DFT results

- Ag2LiSbS4 (space group I-4, no. 82), +1% strain along the [110] axis, no transverse cell relaxation: PBEsol lowest optical phonon at the zone centre (negative if imaginary) 28.71 cm⁻¹
- Ga2Rh3Mo (space group P4/mmm, no. 123): r2SCAN lowest optical phonon at the zone centre (negative if imaginary) 91.51 cm⁻¹
- GaPtSc (space group P-6m2, no. 187): PET-MAD-S 1.6 (machine-learned potential) lowest optical phonon at the zone centre (negative if imaginary) 117.7 cm⁻¹
- ordered WSe1.5Te0.5 (space group P3m1, no. 156), under biaxial strain of +3% in the (0001) plane: rVV10 lowest optical phonon at the zone centre (negative if imaginary) 20.18 cm⁻¹
- Tl2Ga2Se3Te (space group R3m): SevenNet-l3i5+D3(BJ) (machine-learned potential) lowest optical phonon at the zone centre (negative if imaginary) 11.82 cm⁻¹
- Ni3Ba (space group R-3m, no. 166), +2% strain along the [0001] axis, no transverse cell relaxation: HSE06 lowest optical phonon at the zone centre (negative if imaginary) -181.5 cm⁻¹
- AlIn3NSb3 (space group Amm2, no. 38), strained +4.5% in shear between [010] and [001]: HISS lowest optical phonon at the zone centre (negative if imaginary) 41.39 cm⁻¹
- Pd4Sn (space group Cmmm): r2SCAN lowest optical phonon at the zone centre (negative if imaginary) 108.7 cm⁻¹
- In2CS (space group I-42d, no. 122): PET-OMat-S+D3(BJ) (machine-learned potential) lowest optical phonon at the zone centre (negative if imaginary) 68.86 cm⁻¹
- ordered Cs0.5Rb0.5CaAs0.5Sb0.5 (space group P4mm, no. 99): r2SCAN lowest optical phonon at the zone centre (negative if imaginary) 40.76 cm⁻¹, mean electronic relative permittivity 5.424, long-wavelength refractive index (mean over directions) 2.329, birefringence (extraordinary less ordinary index) -0.100
- AlGa2ZnCa (space group I-4m2, no. 119): PET-OMAD-S (machine-learned potential) lowest optical phonon at the zone centre (negative if imaginary) 77.77 cm⁻¹
- AlLaSeS (space group Pm, no. 6): PET-OMAD-S (machine-learned potential) lowest optical phonon at the zone centre (negative if imaginary) 97.53 cm⁻¹